- initially clean Cu(111) with 9.1 Cl atoms added per nm², recoil ejection of CuCl from the surface, 5.297 eV outward recoil normal to the surface applied to all of CuCl including shared ligands, one trajectory, 9 Cu-Cu, 2 Cu-Cl, 2 Cl-Cu bonds to the surface, Cu 1.60 Å below the highest atom, A = 0.66 nm², T = 0 K: r²SCAN molecular dynamics rise of the CuCl (at 16.43 fs) 0.52 Å, rise of the CuCl (at 33.85 fs) 1.01 Å, rise of the CuCl (at 54.49 fs) 1.54 Å, rise of the CuCl (at 76.49 fs) 2.07 Å, rise of the CuCl (at 97.16 fs) 2.54 Å, rise of the CuCl (at 120.81 fs) 3.04 Å